Computed values

ordered Mg0.5Cd0.5S (R3m) | r2SCAN shifted to the HSE06 gap | n⊥c (λ = 589 nm): 2.21 | refractive index along the c axis at 589 nm: 2.22
Cd2F9SnTl3 (P-3m1) | r2SCAN shifted to the HSE06 gap | n⊥c (λ = 589 nm): 1.90 | refractive index along the c axis at 589 nm: 1.88
Mn(HF2)F3 (C2/c) | r2SCAN+U+rVV10 shifted to the HSE06 gap | refractive index along the b axis at 589 nm: 1.61 | refractive index (589 nm, 12° from c): 1.67 | refractive index for 589 nm light polarised at an angle of 39° to the a-axis: 1.81
FrAgThS3 (Cmcm) | r2SCAN+rVV10 shifted to the HSE06 gap | na(589 nm): 2.48 | refractive index along the b axis at 589 nm: 2.28 | refractive index along the c axis at 589 nm: 2.48
CH8N4O4S (P-1) | r2SCAN+rVV10 shifted to the HSE06 gap | refractive index (589 nm, 43° from c): 1.54 | index of refraction at 589 nm along a principal axis tilted 38° from b: 1.64 | refractive index for 589 nm light polarised at an angle of 45° to the a-axis: 1.67
C3H4N8O4 (P-1) | r2SCAN+rVV10 shifted to the HSE06 gap | refractive index (589 nm, 29° from c): 1.63 | index of refraction at 589 nm along a principal axis tilted 36° from b: 1.74 | refractive index for 589 nm light polarised at an angle of 52° to the a-axis: 1.90
C18H30Br2N6O8 (P-1) | r2SCAN+rVV10 shifted to the HSE06 gap | index of refraction at 589 nm along a principal axis tilted 51° from b: 1.55 | refractive index (589 nm, 30° from c): 1.87 | refractive index for 589 nm light polarised at an angle of 38° to the a-axis: 2.11
AgI2Tl (I4/mcm) | r2SCAN+rVV10 shifted to the HSE06 gap | n⊥c (λ = 589 nm): 2.68 | refractive index along the c axis at 589 nm: 2.73
Al2O4Sr (C2) | r2SCAN shifted to the HSE06 gap | refractive index (589 nm, 28° from c): 1.64 | refractive index along the b axis at 589 nm: 1.64 | refractive index for 589 nm light polarised at an angle of 32° to the a-axis: 1.65 [measured: Al2O4Sr (P21): refractive index = 1.663 (at 589 nm, greatest principal value)]
InNa3S6Sc2 (C2/m) | r2SCAN shifted to the HSE06 gap | index of refraction at 589 nm for light polarized perpendicular to the ab-plane: 2.34 | refractive index along the b axis at 589 nm: 2.56 | na(589 nm): 2.56
FIK2 (P4/nmm) | r2SCAN shifted to the HSE06 gap + spin-orbit coupling | n⊥c (λ = 589 nm): 1.68 | refractive index along the c axis at 589 nm: 1.66
B5Bi3O12 (Pnma) | r2SCAN shifted to the HSE06 gap + spin-orbit coupling | na(589 nm): 1.98 | refractive index along the b axis at 589 nm: 2.03 | refractive index along the c axis at 589 nm: 2.07
AsClFeO2 (P21/m) | r2SCAN+U shifted to the HSE06 gap | n(589 nm) nearly ⊥ bc: 2.02 | refractive index (589 nm, 5° from c): 2.12 | refractive index along the b axis at 589 nm: 2.15
K2Cd(SeCN)4·2H2O (C2/c) | r2SCAN+rVV10 shifted to the HSE06 gap | refractive index along the b axis at 589 nm: 1.81 | refractive index (589 nm, 26° from c): 1.97 | refractive index for 589 nm light polarised at an angle of 48° to the a-axis: 1.98
K2NaNpCl6 (P21/c) | r2SCAN+rVV10 shifted to the HSE06 gap | refractive index for 589 nm light polarised at an angle of 15° to the a-axis: 1.64 | refractive index (589 nm, 49° from c): 1.65 | refractive index along the b axis at 589 nm: 1.66
F6ITl (R-3m) | r2SCAN shifted to the HSE06 gap + spin-orbit coupling | n⊥c (λ = 589 nm): 1.84 | refractive index along the c axis at 589 nm: 1.83
La2SrTe4 (Cmcm) | r2SCAN+rVV10 shifted to the HSE06 gap | na(589 nm): 3.18 | refractive index along the b axis at 589 nm: 3.17 | refractive index along the c axis at 589 nm: 3.08
BiCuLa2Se5 (Cmc21) | r2SCAN+rVV10 shifted to the HSE06 gap | na(589 nm): 4.21 | refractive index along the b axis at 589 nm: 4.37 | refractive index along the c axis at 589 nm: 3.88
Cl5W (C2/m) | r2SCAN+U+rVV10 shifted to the HSE06 gap | refractive index for 589 nm light polarised at an angle of 21° to the a-axis: 2.25 | refractive index along the b axis at 589 nm: 2.27 | refractive index (589 nm, 15° from c): 2.44
C16H15NO3S (P-1) | r2SCAN+rVV10 shifted to the HSE06 gap | refractive index (589 nm, 35° from c): 1.74 | refractive index for 589 nm light polarised at an angle of 11° to the a-axis: 1.88 | index of refraction at 589 nm along a principal axis tilted 31° from b: 1.94
Ca2ZnCrN4 (Pmn21) | r2SCAN shifted to the HSE06 gap | na(589 nm): 3.27 | refractive index along the b axis at 589 nm: 2.78 | refractive index along the c axis at 589 nm: 2.88
Ca2Cr(PO4)2·2H2O (P-1) | r2SCAN+U shifted to the HSE06 gap | refractive index for 589 nm light polarised at an angle of 41° to the a-axis: 1.63 | refractive index (589 nm, 45° from c): 1.65 | refractive index for 589 nm light polarised at an angle of 49° to the a-axis: 1.67
BiKO4Ra (I4mm) | r2SCAN shifted to the HSE06 gap | n⊥c (λ = 589 nm): 2.12 | refractive index along the c axis at 589 nm: 2.24
Cl6KPuTl (P-31c) | r2SCAN+rVV10 shifted to the HSE06 gap | n⊥c (λ = 589 nm): 1.99 | refractive index along the c axis at 589 nm: 1.92
CoMoO6Po (P21212) | r2SCAN+U+rVV10 shifted to the HSE06 gap | na(589 nm): 2.39 | refractive index along the b axis at 589 nm: 2.44 | refractive index along the c axis at 589 nm: 2.30
C10H16O4 (P-1) | r2SCAN+rVV10 shifted to the HSE06 gap | refractive index for 589 nm light polarised at an angle of 32° to the a-axis: 1.62 | index of refraction at 589 nm along a principal axis tilted 21° from b: 1.63 | refractive index (589 nm, 22° from c): 1.64
LiN7P4 (C2/c) | r2SCAN shifted to the HSE06 gap | refractive index for 589 nm light polarised at an angle of 10° to the a-axis: 1.99 | principal refractive index at 589 nm (axis nearly normal to the ab plane): 2.04 | refractive index along the b axis at 589 nm: 2.04
orthorhombic O4Pr2SiTe | r2SCAN shifted to the HSE06 gap | na(589 nm): 2.50 | refractive index along the b axis at 589 nm: 2.52 | refractive index along the c axis at 589 nm: 2.46
MgICl (P21/m) | r2SCAN+rVV10 shifted to the HSE06 gap | refractive index for 589 nm light polarised at an angle of 21° to the a-axis: 1.91 | refractive index (589 nm, 27° from c): 1.91 | refractive index along the b axis at 589 nm: 1.95
AlBa2BiTe5 (Cmc21) | r2SCAN+rVV10 shifted to the HSE06 gap | na(589 nm): 3.74 | refractive index along the b axis at 589 nm: 3.52 | refractive index along the c axis at 589 nm: 3.50
Ag2Cr3NbS8 (P2/m) | r2SCAN shifted to the HSE06 gap | refractive index for 589 nm light polarised at an angle of 6° to the a-axis: 3.20 | refractive index along the b axis at 589 nm: 3.40 | principal refractive index at 589 nm (axis nearly normal to the ab plane): 3.42
AcScNpO6 (P-31c) | r2SCAN shifted to the HSE06 gap | n⊥c (λ = 589 nm): 2.08 | refractive index along the c axis at 589 nm: 1.96